- ruthenium metal (P6₃/mmc), decohesion at a (0001) layer of lead atoms substituting for ruthenium, 1 Pb per 4 primitive in-plane unit cells (planar density 3.95 × 10¹⁴ cm⁻²), electrically neutral cell, fracture plane between layers initially 2.13 Å apart: DFT-r2SCAN (remark: r2SCAN probably overstates the clean faces' magnetism) energy per unit area to pull the two half-crystals rigidly apart by 0.25 Å 0.373 J/m2, energy per unit area to pull the two half-crystals rigidly apart by 0.45 Å 0.920 J/m2, energy per unit area to pull the two half-crystals rigidly apart by 0.52 Å 1.125 J/m2, energy per unit area to pull the two half-crystals rigidly apart by 0.65 Å 1.502 J/m2, energy per unit area to pull the two half-crystals rigidly apart by 0.9 Å 2.174 J/m2, energy per unit area to pull the two half-crystals rigidly apart by 1.4 Å 3.167 J/m2
- non-crystalline In-Ga oxide of metal composition In:Ga = 1:1, In atom (bonded to 5 O at 2.08 to 2.24 Å), quenched structure 7, no defects: LAK on r2SCAN geometries (remark: such values missed their lab check, which had only other elements; a learned potential made the glass; the sign means little, as η is near 1) ¹¹⁵In quadrupolar coupling constant C_Q 229 MHz
- zinc-blende gallium(III) arsenide (F4̄3m), sulfur–vacancy pair moving on the arsenic sublattice, path: the lowest for long-range travel, charge -2: DFT-PBEsol (remark: a rival form or path lies close; the same calculation in r2SCAN missed its lab check) lowest principal value of the elastic dipole difference, saddle point minus orientation-averaged ground state (positive = expansive) -19.8 eV, middle principal value of the elastic dipole difference between the transition state and the orientational average of the ground state, positive for expansion 1.4 eV, highest principal value of the activation elastic dipole tensor (saddle point minus orientation-averaged ground state, positive for expansion) 5.1 eV
- silicon-I, (Sn_Si–Coᵢ) defect complex, charge +1, spin 1, about C2v symmetry, nucleus: Co with 9 Si at 2.40 to 2.77 Å and 1 Sn at 2.85 Å, part of the defect and with the most spin: PBEsol on HSE06 geometries (remark: transition-metal guests' couplings missed their lab check; the orbital term is left out, and may be large) isotropic hyperfine coupling constant of ⁵⁹Co -84.1 MHz, anisotropic ⁵⁹Co hyperfine parameter b (A∥ = a + 2b) -3.67 MHz
- o-hafnia (Pca2₁), (C_O–C_O) defect complex, charge -2, at a 3-fold site of O and a 4-fold site of O, C1 symmetry, local vibrational mode: the 2nd highest of 2, an asymmetric Hf-C-Hf stretch: HSE06 at r2SCAN's lattice (remark: its lab check passed, but had no case like this; may lie within the host's longitudinal optical band) harmonic wavenumber ν̃ 817 1/cm
- bare (101̄0) face of AlN, O atom (bonded to 3 Al of the surface) of reacted W(CO)6 (split into C6O5W (on Al and N) and O (on Al)), adsorption density 1.08 nm⁻²: r2SCAN ΔSCF on r2SCAN+rVV10 geometries (remark: its lab check passed, but had no case like this; other products may be lower) O 1s binding energy (referenced to the vacuum level of the adsorbate-free surface, calibrated to one measured line) 536.29 eV
- elementary step SiHCl₃* → SiHCl₂* + Cl* on the Si-terminated (111) surface of NiSi₂ at a preadsorbed Si coverage of 15.6 nm⁻², simulation cell of 1.15 nm² in the surface plane: harmonic transition-state theory on RPBE//rev-vdW-DF2 (remark: the saddle is mainly another motion than the bond's breaking; the reactant is unbound in this method, so this means little) log10 of the forward rate constant in s⁻¹ at 200 °C 3.3, log10 of the forward rate constant in s⁻¹ at 300 °C 4.9, log10 of the forward rate constant in s⁻¹ at 400 °C 6.0
- MgO (Fm-3m), B on Mg's site next to a vacancy of Mg, charge 0, spin 1/2, about Cs symmetry, nucleus: O with 6 Mg at 2.08 to 2.14 Å, 2.95 Å from the atom with the most spin, mean of 2 alike: DD-PBE0 on HSE06 geometries (remark: HSE06, which gave the structure, may spread the hole too far) isotropic ¹⁷O hyperfine constant A_iso -2.76 MHz, ¹⁷O dipolar hyperfine coupling T (A∥ = a_iso + 2T) -4.51 MHz, CQ(¹⁷O) -0.75 MHz, N↑ − N↓ in the atom's Voronoi cell 0.024 electrons
- amorphous In-Ga-Zn-O (In:Ga:Zn = 1:3:6), O atom (neighbours Zn at 1.85 Å (which has 3 O), In at 2.07 Å (4 O), Zn at 2.16 Å (4 O), Zn at 2.18 Å (5 O); 3.18 Å from the defect) at an O vacancy holding one H (charge 0; as H on metal; the missing O was bonded to 2 Ga and 2 Zn; nearest metals Ga at 1.8 Å, Ga at 2.1 Å, Zn at 2.5 Å, Zn at 2.9 Å and Zn at 2.9 Å): LAK on r2SCAN geometries (remark: a learned potential made the glass; this form is never the stable one in HSE06) s contribution to the local spin moment in the PAW sphere 0.005 electrons, p-projected spin density integrated over the atomic PAW sphere 0.080 electrons
- α-cristobalite SiO2(101) with 4.9 single silanols per nm², band of the O-H stretch of OH bonded to Hf (the 3rd highest in wavenumber of 3 such; one mode per cell) at the reacting site before the step Hf-O-H* + SiMe3(NMe2) → Hf-O-SiMe3* + HNMe2 (earlier: HfCl4 binds at O-H and loses Cl as HCl, then H2O replaces the grafted group's Cl with OH, releasing HCl (three times)), 1.6 nm² cell: rev-vdW-DF2 mean bond length ⟨r⟩ of the stretching bonds 0.973 Å
- amorphous CaMgSi2O6, reaction Si-O + NH3 → Si-NH2 + H-O of one molecule with one Si-O bond, mean over 3 typical bonds: r2SCAN on r2SCAN+rVV10 geometries (remark: barely checked against measurements; a learned potential made the glass; probably about 0.2 eV too low, to judge by coupled cluster on molecules; the search is unsure in glasses with a metal; includes the molecule's move from another atom, where it may react more easily) activation energy Ea from the lowest-energy pre-reaction state at the bond 1.01 eV
- cassiterite (stannic oxide), point defect Ga_Sn, +1 charge state, 1 × 10²⁰ defects per cm³, at 300 K within the relaxation time approximation, excluding scattering by free carriers: HSE06 (partly with r2SCAN force constants) + T-matrix and Boltzmann transport (remark: the same calculation in r2SCAN missed its lab check on dopants that give free carriers; the defect's scattering is probably a little low) phonon frequency at 50% cumulative lattice thermal conductivity 2.5 THz, phonon mean-free-path threshold below which 50% of heat conduction occurs 61 nm